Computed values

Calculations on BiGaTiS5 [P-1] with r2SCAN+rVV10 yield an E_form of -0.88 eV per atom.

With r2SCAN+rVV10, we obtain for Rh2ZrS5 [P-1] an E_form of -0.98 eV per atom.

With r2SCAN+rVV10, we obtain for CuHgS4 [P-4] an E_form of -0.06 eV per atom.

Calculations on Mg2Pt2H [Cmce] with GGA-PBEsol yield an E_form of -0.64 eV per atom.